DFT results

1. 2H-silicon: DFT-PBEsol frequency of the lowest Γ-point optical mode (negative values denote imaginary frequencies) 94.04 cm-1
2. BaNi2N2O8 (space group R-3): CHGNet 0.3.0 (machine-learned potential) frequency of the lowest Γ-point optical mode (negative values denote imaginary frequencies) -161.0 cm-1
3. rhenium (space group P6_3/mmc): DFT-PBE frequency of the lowest Γ-point optical mode (negative values denote imaginary frequencies) 83.61 cm-1
4. aluminum nitride, sheet, under an in-plane biaxial strain of +1.6%: DFT-PBE frequency of the lowest Γ-point optical mode (negative values denote imaginary frequencies) 418.3 cm-1
5. PbZnSeTe (space group R3m): MACE-MPA-0 (machine-learned potential) frequency of the lowest Γ-point optical mode (negative values denote imaginary frequencies) 17.81 cm-1
6. La2LuAlO6 (space group P4/mmm): MACE-MPA-0 (machine-learned potential) frequency of the lowest Γ-point optical mode (negative values denote imaginary frequencies) -204.5 cm-1
7. CoSc2SnO6 (space group P-6m2): MACE-MPA-0 (machine-learned potential) frequency of the lowest Γ-point optical mode (negative values denote imaginary frequencies) 75.16 cm-1
8. NiAs-type nickel(II) telluride (space group P6_3/mmc), ε_biax = +0.5% in the (0001) plane: MACE-MPA-0 (machine-learned potential) frequency of the lowest Γ-point optical mode (negative values denote imaginary frequencies) 79.56 cm-1
9. PdAgSn8 (space group C222): revPBE frequency of the lowest Γ-point optical mode (negative values denote imaginary frequencies) 28.18 cm-1
10. Rb2Te (space group P63/mmc), at 4.5 GPa: DFT (LDA) frequency of the lowest Γ-point optical mode (negative values denote imaginary frequencies) 52.40 cm-1
11. HfTiN2 (space group P4/mmm): DFT-PBEsol frequency of the lowest Γ-point optical mode (negative values denote imaginary frequencies) 207.8 cm-1
12. Mg2SnGeO6 (space group R3): MACE-MPA-0+D3(BJ) (machine-learned potential) frequency of the lowest Γ-point optical mode (negative values denote imaginary frequencies) 199.4 cm-1
13. V2Se5 (space group I4/mmm): PET-MAD-S 1.6 (machine-learned potential) frequency of the lowest Γ-point optical mode (negative values denote imaginary frequencies) 37.94 cm-1
14. Na2SnPbI6 (space group P4/mmm): DFT-PBEsol frequency of the lowest Γ-point optical mode (negative values denote imaginary frequencies) -78.98 cm-1
15. B20 CoSi (space group P213): DFT-r2SCAN frequency of the lowest Γ-point optical mode (negative values denote imaginary frequencies) 206.9 cm-1
16. AuAlPt2F12 (space group P-1): PET-MAD-S 1.6 (machine-learned potential) frequency of the lowest Γ-point optical mode (negative values denote imaginary frequencies) 37.55 cm-1